Computed values

According to DFT-PBEsol, the (10-11) surface of CuBe3AlO5 (R3m) (remark: may be polar) has a surface energy of 1.5 J/m2. According to DFT (r2SCAN), a (11-20)-oriented surface of RhOs$_{3}$Te$_{8}$ (R-3, rhombohedral) has a surface energy of 1.0 J/m2. According to DFT (r2SCAN), a (100)-oriented surface of ScTiCo$_{2}$Si$_{2}$ (P2$_{1}$/m, monoclinic) has a surface energy of 2.0 J/m2. At the DFT-PBEsol level, a (201)-oriented surface of NaTi$_{2}$Ta$_{2}$N$_{5}$ (C2/m, monoclinic) shows a surface energy of 1.4 J/m2.